DFT results

TiO2(110) (rutile, initially clean) + 3.5 HBr(ads) per nm², 1.15 nm² surface cell | r2SCAN+rVV10 (remark: from a provisional projection; sensitive to the slab's thickness) | Br-Ti ICOHP (avg.), added Br attached to 1 Ti -3.72 eV | ICOBI bond index of the Br–Ti bonds, averaged over added Br with Ti coordination number 1 0.86